DFT results

a shorted capacitor of monoclinic (P21/c) Hf0.5Zr0.5O2 (001) between Ti-ended TiN(111) electrodes (8 cation planes thick, ordered alloy, clamped to the polar phase's lattice, twofold axis a along the polar phase's long axis, rock-salt TiN strained to fit the film, abrupt single-domain model) was studied in PBEsol on r²SCAN+rVV10 geometries (remark: not checked against measurements; the reference film became distorted at an interface), where its energy difference ΔE with respect to the equivalent polar-film capacitor equals 0 meV per formula unit and its part of the energy relative to the polar capacitor that comes from the two interfaces and the field equals 0.48 J/m².

Within PBEsol, randomly placed Ni vacancies in NiAl (Pm-3m) (2.8 per 100 lattice sites, or 6% of the Ni sites) is found to have an RMS atomic displacement from lattice sites of 0.04 angstrom and a largest principal strain against the perfect crystal at equal volume (in any cell, uncertain by up to 2 points) of 0.3 %.

O adatom on Ir(111) precovered with 1.9 CH2CHCH2 per nm² (supercell area of 1.03 nm²) was studied in optB88-vdW//rev-vdW-DF2 (remark: the same calculation in rev-vdW-DF2 missed its lab check on clean surfaces), where its formation energy relative to H2O(g) and H2(g) equals 0.39 eV and its adsorption energy penalty vs. the clean surface (positive = weaker binding) equals 0.00 eV.

A Zn atom (neighbours O at 1.94, 1.96 and 1.97 Å; nearest metal Zn at 2.69 Å; 2.0 Å from the defect) at an O vacancy (charge +1; the missing O was bonded to 4 Zn; nearest metals Zn at 1.7 Å, Zn at 2.0 Å, Zn at 2.4 Å, Zn at 2.5 Å and Zn at 3.4 Å) in a-In-Zn-O (cation ratio In:Zn = 1:3) was studied in r2SCAN (remark: a learned potential made the glass; this form is never the stable one in HSE06), where its s-projected atomic spin population (PAW sphere) equals 0.036 electrons, its p component of the local spin magnetization in the PAW sphere equals 0.043 electrons and its d contribution to the atomic spin moment inside the PAW sphere equals 0.010 electrons.

Within HSE06 on r²SCAN geometries, an O atom (neighbours Ga at 1.88 Å (which has 4 O), Zn at 2.17 Å (4 O), In at 2.20 Å (6 O), In at 2.23 Å (5 O); 2.69 Å from the defect) at an O vacancy (charge +2; the missing O was bonded to 3 In and 1 Ga; nearest metals Ga at 2.1 Å, In at 2.5 Å, In at 2.5 Å, In at 2.7 Å and In at 3.3 Å) in amorphous In-Ga-Zn oxide (In:Ga:Zn = 3:1:1) (remark: such values missed their lab check; a learned potential made the glass) is found to have a nuclear quadrupole coupling constant C_Q of ¹⁷O of -2.78 MHz and an EFG asymmetry parameter η of 0.67.

CH2CHCH2* on Ni/Si-terminated NiSi(111) (supercell area of 1.16 nm²) was studied in r²SCAN+rVV10//rev-vdW-DF2 (remark: not checked against measurements; the surface itself rearranges), where its adsorbate formation energy averaged over the layer, 6.0 nm⁻², with chemical potentials set by CH4(g) and H2(g) equals 2.88 eV and its adsorbate formation energy averaged over the layer, 6.9 nm⁻², with chemical potentials set by CH4(g) and H2(g) equals 3.13 eV.

wurtzite AlN with Ga on 4.17% of the cation sites and La on 4.17% of the cation sites (stress-free, one quasi-random Al44Ga2La2N48 cell, single domain) was studied in r²SCAN+rVV10, where its frozen-ion piezoelectric stress coefficient e33 equals -0.51 C m⁻², its piezoelectric tensor component e33, internal-displacement contribution equals 2.00 C m⁻² and its clamped-ion elastic modulus C33 equals 452 GPa.

an extra Ge atom in fluorosilicate glass (SiOF) with 7% F (Fermi level at mid-gap) was studied in r2SCAN (remark: not checked against measurements; the glass is a bond-switching model; no lower charge was tried), where its most stable charge state equals 1 e.

decomposition of adsorbed CNH2 to adsorbed NH2 and adsorbed atomic carbon on Co/Si-terminated CoSi(100) was studied in optB88-vdW//rev-vdW-DF2 (remark: the same calculation in rev-vdW-DF2 missed its lab check), where its E_a from the adsorbed reactant equals 1.33 eV.

Al(Me-amd)Cl* + Cl* formation from Al(Me-amd)Cl2* on the Al/Sc-terminated (111) facet of Al3Sc (Me-amd: N,N'-dimethylacetamidinate) was studied in rev-vdW-DF2 (remark: this method missed its lab check; an earlier saddle may be higher; the top lies below the separated reactants or products), where its apparent activation energy relative to the gas-phase reactant equals -1.54 eV.

Cleavage fracture on a (111) plane decorated with Ta_Cu substitutional defects in copper (Cu) (No. 225) (Ta coverage 4.52 atoms nm⁻² or 1 per 4 primitive 1×1 cells, no net cell charge, cleavage through a 2.06 Å interlayer gap) was studied in r2SCAN (remark: this method missed its lab check), where its segregation energy per Ta atom from the bulk to the relaxed fracture surface (negative for an embrittler) equals 0.07 eV and its relative shift of the relaxed separation work from the pure-crystal value equals 1.7 %.

diamond-structure Ge (Fd-3m) in which Bi replaces 0.463% of the atoms (N_Bi = 2.0×10²⁰ cm⁻³) (periodic arrangement of neutral dopant atoms, undoped bulk r2SCAN cell dimensions, without spin-orbit coupling, E_CBM evaluated at L) was studied in TASK on r²SCAN geometries (remark: not checked against measurements; the sampled k-points may miss some valleys), where its E_F relative to the CB edge (undoped host, equal number of excess electrons, jellium countercharge) equals 0.200 eV.

Within LAK on r²SCAN geometries, a Zn atom (bonded to 4 O at 1.89 to 2.06 Å) in low-density amorphous structure of InGaZnO4 at 5.53 grams per cubic centimetre (pristine structure from quench run 1) (remark: such values missed their lab check; a learned potential made the glass) is found to have a ⁶⁷Zn quadrupolar coupling constant C_Q of -23.4 MHz.

The reaction O-H* + ZrCl4 → O-ZrCl3* + HCl on a-SiO2 with an OH site density of 4.1 sites/nm² (A = 1.45 nm², P = 10 Pa) was studied in transition-state theory on r²SCAN+rVV10 (remark: this method missed its lab check on sticking probabilities; one patch of a glass that a learned potential made; the slab has a lower form), where its base-10 logarithm of the per-site net rate in s⁻¹ at 150 °C, assuming no competing reactions equals 4.2, its base-10 logarithm of the per-site net rate in s⁻¹ at 250 °C, assuming no competing reactions equals 4.2, its base-10 logarithm of the per-site net rate in s⁻¹ at 350 °C, assuming no competing reactions equals 4.1 and its base-10 logarithm of the per-site net rate in s⁻¹ at 450 °C, assuming no competing reactions equals 3.9.

An O atom (bonded to 1 H at 0.96 Å and 2 Al at 1.82 to 1.88 Å; 0.5 Å from the defect's centre; 1.9 Å into the amorphous Al2O3 from the interface) at an O dangling bond (backed by two Al) with added H (charge 0; 1.7 Å into the amorphous Al2O3 from the interface) in a stack of amorphous Al2O3 on single-layer MoS2 was studied in HSE06 on HSE06+D3(BJ) geometries (remark: one small model of the interface; includes a wider rearrangement of the stack), where its ground-state O partial charge from intrinsic atomic orbitals equals -0.80 e.

Ta at the bcc-Mo Σ17 (530)[001] symmetric tilt grain boundary (one solute per 0.87 nm² of boundary area) was studied in r2SCAN (remark: only its sign was checked against measurements), where its free-surface minus interface segregation energy per solute atom (Rice-Wang, negative = embrittling), with the most stable site on either fracture surface equals 0.09 eV and its change in work of separation per unit area (solute at its most stable site on either fracture surface) equals 0.02 J/m2.